formula, theory, remark, result
"amorphous Si–Mg–O–N (23.2 at.% Si, 20.6 at.% Mg, 34.9 at.% O and 21.4 at.% N)", r²SCAN with HSE06's shift, a learned potential made the glass, calculated Tauc gap 4.86 eV; refractive index at 633 nm 1.763
amorphous Sb29Ge21Te50, r²SCAN with HSE06's shift, "a learned potential made the glass; this method failed a lab check: Tauc gap, between like materials", calculated Tauc gap 0.535 eV
amorphous Zr18.1La8.9Ta3.8Hf3.4O65.8, r²SCAN with HSE06's shift, a learned potential made the glass, calculated Tauc gap 5.12 eV; refractive index at 633 nm 2.125
amorphous GeTeSe (atomic ratio Ge:Te:Se = 22:14:64), r²SCAN with HSE06's shift, "a learned potential made the glass; this method failed a lab check: Tauc gap, between like materials", calculated Tauc gap 1.38 eV